Crystal & Symmetry & Theory & Result \\
\hline
MnPtTeO$_{6}$ & #163 & r2SCAN+U & magnetic moment per atom 0.00 μB per atom \\
Sc$_{2}$HfSe$_{4}$ & #12 & r2SCAN, with independent particles & imaginary refractive index k of the film at 248 nm 1.64; index of refraction of the film at 248 nm 2.60 \\